Calculated properties

| compound | symmetry | theory | remark | result |
|---|---|---|---|---|
| MgZnC2N4 | I212121 | PET-OMat-S (machine-learned potential) | - | G_VRH 18.73 GPa; Hill-averaged Young's modulus 51.18 GPa; maximum zone-centre vibrational frequency of the computational cell 2109 cm-1; energy of mixing ΔE_mix (reference states: ZnCN2 and MgCN2, both in space group I-42d) 0.715 meV/atom; νH 0.366; longitudinal wave speed cL in a polycrystal 5.931 km s⁻¹ |
| In3Sn | I4/mmm | MACE-MPA-0 (machine-learned potential) | doubtful: it relaxed to a cell whose proportions differ from the given one's by over 8% | G_VRH 4.06 GPa; Hill-averaged Young's modulus 11.71 GPa; elastic tensor component C11 34.82 GPa; elastic tensor component C12 32.08 GPa; elastic tensor component C13 32.95 GPa; elastic tensor component C33 36.65 GPa |
| zirconium(IV) selenide | Fd-3m | PET-OMAD-S (machine-learned potential) | - | G_VRH 23.92 GPa; Hill-averaged Young's modulus 59.19 GPa; elastic tensor component C11 61.16 GPa; elastic tensor component C12 25.72 GPa; elastic tensor component C44 29.24 GPa; νH 0.237 |
| Pt10LiPdAg4 | Cmmm | PET-OMat-S (machine-learned potential) | - | G_VRH 50.83 GPa; Hill-averaged Young's modulus 138.8 GPa; maximum zone-centre vibrational frequency of the computational cell 365.9 cm-1; energy of mixing ΔE_mix (reference states: Pt5PdAg2 and Pt5LiAg2, both in space group I4/mmm) -7.741 meV/atom; νH 0.366; longitudinal wave speed cL in a polycrystal 3.827 km s⁻¹ |
| ScCl2Br | C2/m | rev-vdW-DF2 | - | G_VRH 8.90 GPa; Hill-averaged Young's modulus 22.79 GPa; νH 0.280 |
| HfCoAl | P-62m | PET-OMat-S (machine-learned potential) | - | G_VRH 68.48 GPa; Hill-averaged Young's modulus 177.6 GPa; elastic tensor component C11 221.4 GPa; elastic tensor component C12 94.06 GPa; elastic tensor component C13 121.3 GPa; elastic tensor component C33 196.7 GPa |
| PdAu2Sn2 | C2/c | PBEsol | - | G_VRH 22.40 GPa; Hill-averaged Young's modulus 63.10 GPa; νH 0.409; longitudinal wave speed cL in a polycrystal 3.390 km s⁻¹; isotropic aggregate VS 1.332 km s⁻¹; Debye temperature from elastic wave velocities 167.2 K |
| Fe3Ni3Pt8In2 | Fmm2 | MACE-MPA-0 (machine-learned potential) | - | G_VRH 69.78 GPa; Hill-averaged Young's modulus 186.4 GPa; maximum zone-centre vibrational frequency of the computational cell 211.5 cm-1; energy of mixing ΔE_mix (reference states: Fe3Pt4In and Ni3Pt4In, both in space group Pmmm) -37.01 meV/atom; νH 0.336; longitudinal wave speed cL in a polycrystal 4.341 km s⁻¹ |
| PtIBrCl | C2 | PET-OMat-S+D3(BJ) (machine-learned potential) | - | G_VRH 10.33 GPa; Hill-averaged Young's modulus 26.16 GPa; maximum zone-centre vibrational frequency of the computational cell 292.8 cm-1; energy of mixing ΔE_mix (reference states: PtI2Br and PtBrCl2, both in space group C2/c) 1.302 meV/atom; νH 0.267; longitudinal wave speed cL in a polycrystal 2.234 km s⁻¹ |
| Ru2CoCu | P-6m2 | PET-OMat-S (machine-learned potential) | - | G_VRH 100.8 GPa; Hill-averaged Young's modulus 260.7 GPa; elastic tensor component C11 377.8 GPa; elastic tensor component C12 142.9 GPa; elastic tensor component C13 125.9 GPa; elastic tensor component C33 349.5 GPa |
| Pb4CdS5 | I4 | PET-OMat-S (machine-learned potential) | - | G_VRH 20.46 GPa; Hill-averaged Young's modulus 53.49 GPa; elastic tensor component C11 92.02 GPa; elastic tensor component C12 46.72 GPa; elastic tensor component C13 18.05 GPa; elastic tensor component C33 75.22 GPa |
| Li3AcP2 | P-3m1 | HSE06 | - | G_VRH 43.46 GPa; Hill-averaged Young's modulus 103.9 GPa; elastic tensor component C11 119.8 GPa; elastic tensor component C12 22.61 GPa; elastic tensor component C13 23.00 GPa; elastic tensor component C33 136.8 GPa |
| Co3Ag2PdSb6 | R-3 | PET-OMat-S (machine-learned potential) | - | G_VRH 32.19 GPa; Hill-averaged Young's modulus 86.37 GPa; maximum zone-centre vibrational frequency of the computational cell 207.0 cm-1; energy of mixing ΔE_mix (reference states: CoPdSb2 and CoAgSb2, both in space group P-3m1) 7.480 meV/atom; νH 0.342; longitudinal wave speed cL in a polycrystal 3.958 km s⁻¹ |
| Gd6MoO12 | R-3 | PET-OMat-S (machine-learned potential) | - | G_VRH 61.92 GPa; Hill-averaged Young's modulus 161.0 GPa; elastic tensor component C11 213.6 GPa; elastic tensor component C12 101.4 GPa; elastic tensor component C13 86.87 GPa; elastic tensor component C33 229.5 GPa |
| GaSI | Pmn21 | rVV10 | - | G_VRH 12.42 GPa; Hill-averaged Young's modulus 31.22 GPa; νH 0.257 |
| Ba2SrCaS4 | Cmmm | PET-OMat-S (machine-learned potential) | - | G_VRH 28.16 GPa; Hill-averaged Young's modulus 69.89 GPa; maximum zone-centre vibrational frequency of the computational cell 260.2 cm-1; energy of mixing ΔE_mix (reference states: Sr3CaS4 and Ba3CaS4, both in space group Cmmm) 37.84 meV/atom; νH 0.241; longitudinal wave speed cL in a polycrystal 4.740 km s⁻¹ |
| Sr2AsAt | R-3m | r2SCAN | - | G_VRH 17.81 GPa; Hill-averaged Young's modulus 44.19 GPa; elastic tensor component C11 58.30 GPa; elastic tensor component C12 15.97 GPa; elastic tensor component C13 16.39 GPa; elastic tensor component C33 43.45 GPa |
| Sr4CaAl9 | R-3m | SevenNet-0 (machine-learned potential) | - | G_VRH 14.59 GPa; Hill-averaged Young's modulus 39.43 GPa; elastic tensor component C11 65.62 GPa; elastic tensor component C12 31.39 GPa; elastic tensor component C13 34.24 GPa; elastic tensor component C33 68.20 GPa |
| BaSrO2 | P4/mmm | PBEsol+D3 | - | G_VRH 49.63 GPa; Hill-averaged Young's modulus 125.0 GPa; elastic tensor component C11 147.8 GPa; elastic tensor component C12 64.21 GPa; elastic tensor component C13 44.73 GPa; elastic tensor component C33 177.0 GPa |
| Co2CuAl3 | P4/mmm | MACE-MPA-0 (machine-learned potential) | - | G_VRH 81.53 GPa; Hill-averaged Young's modulus 210.3 GPa; elastic tensor component C11 248.3 GPa; elastic tensor component C12 122.6 GPa; elastic tensor component C13 137.8 GPa; elastic tensor component C33 210.7 GPa |
| Bi3CuGeSe7 | P63 | MACE-MPA-0 (machine-learned potential) | - | G_VRH 10.76 GPa; Hill-averaged Young's modulus 27.56 GPa; elastic tensor component C11 38.16 GPa; elastic tensor component C12 17.51 GPa; elastic tensor component C13 12.25 GPa; elastic tensor component C33 30.97 GPa |
| Sc3RhPt3 | R-3 | PET-MAD-S 1.6 (machine-learned potential) | - | G_VRH 19.86 GPa; Hill-averaged Young's modulus 56.61 GPa; elastic tensor component C11 158.9 GPa; elastic tensor component C12 118.5 GPa; elastic tensor component C13 88.54 GPa; elastic tensor component C33 233.5 GPa |
| Sc3Cu3Se4S2 | Cm | HSE06 | - | G_VRH 31.91 GPa; Hill-averaged Young's modulus 83.65 GPa; energy of mixing ΔE_mix (reference states: ScCuSe2 and ScCuS2, both in space group P3m1) 3.745 meV/atom; νH 0.311; longitudinal wave speed cL in a polycrystal 4.911 km s⁻¹; isotropic aggregate VS 2.573 km s⁻¹ |
| CaCu3Si4O12 | Im-3 | PBEsol | - | G_VRH 173.0 GPa; Hill-averaged Young's modulus 425.6 GPa; elastic tensor component C11 479.8 GPa; elastic tensor component C12 154.1 GPa; elastic tensor component C44 180.2 GPa; maximum zone-centre vibrational frequency of the computational cell 762.1 cm-1 |